Calculated properties

Within r2SCAN meta-GGA, a neutral Pd monovacancy (site 2 of 5) in intermetallic RhPd12Ag3 (P4/mmm) (32-site supercell, all Δμ = 0 relative to the elemental phases) is found to have a defect formation energy of 1.14 eV.
The neutral Zn self-interstitial in intermetallic MgLa2Pt3Zn4 (P-4m2) (30-site supercell, all Δμ = 0 relative to the elemental phases) was studied in r2SCAN meta-GGA, where its defect formation energy equals 0.90 eV.
The neutral Ti self-interstitial in TiBr2 (titanium bromide) (C2/m) (36-atom simulation cell, Ti-rich chemical potentials) was studied in r2SCAN+D3(BJ), where its defect formation energy equals 1.30 eV.
Within MACE-MPA-0 (machine-learned potential), neutral O at an interstitial site in intermetallic Sc12TiIn3 (P4/mmm) (32-site supercell, all Δμ = 0 relative to the elemental phases) is found to have a defect formation energy of -6.36 eV.